Simulation summary

crystal	space group	case	theory	theoretical band gap [eV]	observed
orthorhombic Sc3NiC4	Immm	(100) slab, 3.4 Å film	HSE	0.00	bulk Sc3NiC4 (Immm): band gap = 0 eV (a metal, no gap)